Calculated properties

Compound; Symmetry; Functional; Spectral reflectance R(λ) at 450 nm [%]; Spectral reflectance R(λ) at 550 nm [%]; Spectral reflectance R(λ) at 633 nm [%]; Spectral reflectance R(λ) at 650 nm [%]
Mn2IrSi; I-4m2; DFT-r2SCAN; 52; 53; 51; 51
ordered YTe0.75Se0.25; Cmmm; r2SCAN+rVV10; 16; 36; 47; 49
Zn7Al2; P-31m; DFT-r2SCAN; 78; 79; 91; 92
ScAgIn; P63/mmc; DFT-r2SCAN; 44; 47; 58; 61
TiSnSb; Fddd; DFT-r2SCAN; 51; 54; 53; 53
Sc4IrAg; F-43m; DFT-r2SCAN; 51; 60; 58; 57
CaTi2Ir2; I4/mmm; DFT-r2SCAN; 43; 43; 44; 46
Na2ZnF5; Immm; DFT-r2SCAN; 10; 3; 8; 10
gold monoselenide; C2/c; DFT-r2SCAN; 42; 46; 52; 53
TaPt4Be3; P4/mmm; DFT-r2SCAN; 52; 55; 58; 58
Zr5Cd3; P4/mmm; DFT-r2SCAN; 51; 54; 56; 57
SrAt3; P21/m; r2SCAN+rVV10; 34; 39; 39; 40